With LDA on r2SCAN+rVV10 geometries, we obtain for a free-standing (110) film of 10 cation layers cut from zinc blende (F-43m) AlN (indexed on a 4.4 × 4.4 × 4.4 Å cell, 2×2 cell, with 5 H2O taken up on each face per 54 Å² cell) (remark: not checked against measurements) an energy above the bulk hexagonal wurtzite phase (P63mc) plus free H2O at 0 K of -263.4 meV per cation and an energy of the crystal that it was cut from relative to the bulk wurtzite (P63mc) phase of 45.3 meV per cation.
Calculations on an unsupported (11-20) nanosheet of 10 cation layers taken from the wurtzite polymorph of ZnO (P6_3mc) (with 3 H2O taken up on each face per 29 Å² cell) with one-shot HSE06 on r2SCAN+rVV10 orbitals and geometries (remark: not checked against measurements) yield an energy above the bulk hexagonal wurtzite phase (P63mc) plus free H2O at 0 K of -74.1 meV per cation.